HISS run on Zr3Ni4Ge2Si2 (Immm), +2% biaxial strain in the (010) plane finished: volume = 14.7 Å³ per atom
TPSS run on InAlN2 (Pmc21) finished: volume = 13.0 Å³ per atom